Computed values

Task: estimate the HSE06 result for Ir at a substitutional site in diamond cubic elemental silicon (Fd-3m, #227) (charge 0, spin 1/2, about C3v symmetry, nucleus: Si with 4 Si at 2.36 Å, 7.79 Å from the atom with the most spin, mean of 3 alike) (remark: rough, as it's sensitive to the k-mesh; the isotropic part lacks core polarization).
Answer: ²⁹Si HFC A_xx (principal value of smallest magnitude) -2.45 MHz, intermediate-magnitude principal value of the ²⁹Si hyperfine tensor -2.64 MHz and ²⁹Si HF tensor principal value A_ii (largest in magnitude) -5.48 MHz

Q: What does HSE06 give for B on Si's site next to interstitial O in 4H-SiC (P63mc) (4H polytype, charge 0, spin 1/2, on the hexagonal site of Si, about C1 symmetry, nucleus: Si with 4 C at 1.82 to 1.89 Å, 1.82 Å from the atom with the most spin, mean of 2 alike) (remark: the isotropic part lacks core polarization)?
A: The ²⁹Si HFC A_xx (principal value of smallest magnitude) is 31.0 MHz, the intermediate-magnitude principal value of the ²⁹Si hyperfine tensor is 32.5 MHz and the ²⁹Si HF tensor principal value A_ii (largest in magnitude) is 34.5 MHz.